First-principles data

Task: estimate the r2SCAN+rVV10 result for an isolated Mo adatom on Rh(111) under 3% biaxial tensile strain (remark: not checked against measurements; the slab's magnetism may be an artefact).
Answer: adatom migration barrier for hopping in the most favorable direction 0.473 eV